First-principles data

Within r2SCAN, SmCuIn (P-62m) is found to have a plasma energy of 3.5 eV, a root mean square Fermi speed of 0.47 ×10⁶ m/s, a states of both spins at Fermi level of 0.46 per eV per atom, an electron phonon coupling lambda of 0.32, a transport electron phonon coupling of 0.39 and a phonon energy below which half of the transport coupling lies of 10 meV.

Within r²SCAN + spin-orbit coupling, holes in LaSi3N5 (P212121) is found to have a Seebeck coefficient at 900 K (doping 1e+18 per cm³) of 783 μV/K, a Seebeck coefficient at 900 K (doping 1e+19 per cm³) of 584 μV/K, a Seebeck coefficient at 900 K (doping 1e+20 per cm³) of 386 μV/K and a Seebeck coefficient at 900 K (doping 1e+21 per cm³) of 188 μV/K.

Within r2SCAN, IrSiS (P2$_1$/c, no. 14) (temperature: 300 K) is found to have a lattice thermal conductivity within one 100 nm grain (a) of 9.1 W/(m K), a lattice thermal conductivity within one 100 nm grain (b) of 13 W/(m K) and a lattice thermal conductivity within one 100 nm grain (c) of 11 W/(m K).

Within r²SCAN + spin-orbit coupling, electron transport in Sr$_2$InF$_7$ (P2$_1$/c, no. 14) is found to have a Seebeck coefficient at 600 K (doping 1e+18 per cm³) of -516 μV/K, a Seebeck coefficient at 600 K (doping 1e+19 per cm³) of -320 μV/K and a Seebeck coefficient at 600 K (doping 1e+20 per cm³) of -144 μV/K.